Q: What does DFT-r2SCAN give for the (110) surface of Cs3BP2 (space group C2/c)?
A: The surface energy is 0.20 J/m2.

Task: estimate the DFT-r2SCAN result for the (20-21) intermetallic CaAg2Zn3 surface (space group P6/mmm).
Answer: surface energy 0.99 J/m2

Q: What does DFT-r2SCAN give for the (100) surface of SrSnBr4 (space group C2/m)?
A: The surface energy is 0.02 J/m2.

Q: What does DFT-r2SCAN give for the (01-12) intermetallic Sm2Cr2Fe15 surface (space group R-3m)?
A: The surface energy is 1.89 J/m2.

Task: estimate the r²SCAN+U result for a (11-21) slab of manganese(II) antimonate (MnSb2O6) (space group P321) (remark: may be polar).
Answer: surface energy 1.26 J/m2

Task: estimate the r²SCAN+rVV10 result for the (10-11) SbTe2 surface (space group P-3m1) (remark: perhaps lowered by a distortion).
Answer: surface energy 0.25 J/m2

Q: What does DFT-r2SCAN give for the (0001) surface of YRu2O6 (space group P-31m) (remark: may be polar)?
A: The surface energy is 1.37 J/m2.

Q: What does DFT-r2SCAN give for a (0001) slab of Li2SrZn2Ge2 (lithium strontium zinc germanide) (space group R-3m)?
A: The surface energy is 0.42 J/m2.

Task: estimate the DFT-r2SCAN result for a (110) slab of WMo2O6 (tungsten molybdenum oxide) (space group P42/mnm).
Answer: surface energy 0.98 J/m2

Task: estimate the r²SCAN+rVV10 result for a (221) slab of Tl3AlCl6 (thallium aluminum chloride) (space group Cmc21).
Answer: surface energy 0.16 J/m2

Task: estimate the DFT-r2SCAN result for a (0001) slab of CrFe11Si4 (chromium iron silicide) (space group R-3m).
Answer: surface energy 2.36 J/m2

Q: What does r²SCAN+rVV10 give for the (10-11) surface of SrIn2Bi2 (space group P63/mmc)?
A: The surface energy is 0.61 J/m2.

Q: What does DFT-r2SCAN give for the (101) surface of ErMnAl (space group Imma)?
A: The surface energy is 1.54 J/m2.

Task: estimate the DFT-r2SCAN result for the (001) surface of UNiAs2 (space group P4/nmm).
Answer: surface energy 1.04 J/m2

Q: What does DFT-r2SCAN give for a (011) slab of SrP8 (strontium phosphide) (space group P-1)?
A: The surface energy is 0.57 J/m2.

Task: estimate the DFT-r2SCAN result for a (101) slab of zirconium monogermanide (ZrGe) (space group Cmcm).
Answer: surface energy 1.19 J/m2

Q: What does DFT-r2SCAN give for the (100) ordered Ga0.75Al0.25N surface (space group Pmn21)?
A: The surface energy is 2.10 J/m2.

Task: estimate the DFT-r2SCAN result for the (11-20) SrZnOSe surface (space group P63mc).
Answer: surface energy 0.65 J/m2

Q: What does DFT-r2SCAN give for a (001) slab of Ti3Mo3B4 (titanium molybdenum boride) (space group Amm2)?
A: The surface energy is 3.37 J/m2.

Task: estimate the DFT-r2SCAN result for the (11-1) GeMoO4 surface (space group C2/m).
Answer: surface energy 1.22 J/m2

Task: estimate the DFT-r2SCAN result for a (111) slab of lead disulfide (PbS2) (space group Fd-3m) (remark: may be polar).
Answer: surface energy 0.39 J/m2

Q: What does DFT-r2SCAN give for the (011) orthorhombic barium dichloride surface (space group Pnma)?
A: The surface energy is 0.29 J/m2.

Q: What does DFT-r2SCAN give for the (10-12) ordered Hf0.125Zr0.875 surface (space group P-6m2)?
A: The surface energy is 1.91 J/m2.

Q: What does r²SCAN+rVV10 give for the (210) surface of GdZnGa3 (space group Pm-3m)?
A: The surface energy is 1.05 J/m2.